First-principles data

compound & space group & theory & result \\
\hline
PuTl₂NaCl₆ & No. 14 & r2SCAN+U & sizes of spin moments (with spin-orbit coupling, Pu) 4.54 μB; net spin moment (with spin-orbit coupling) 4.85 μB per formula unit \\
Sn₂InPt₂PdCe₃ & No. 38 & DFT (r2SCAN) & sizes of spin moments (with spin-orbit coupling, Ce) 0.88 μB \\
ULa₃O₇ & No. 63 & r2SCAN+U & sizes of spin moments (with spin-orbit coupling, U) 0.81 μB; net spin moment (with spin-orbit coupling) 0.93 μB per formula unit \\
Mn₃Tl₂F₈ & No. 12 & r2SCAN+U & sizes of spin moments (with spin-orbit coupling, Mn) 4.25 μB; net spin moment (with spin-orbit coupling) 14.99 μB per formula unit \\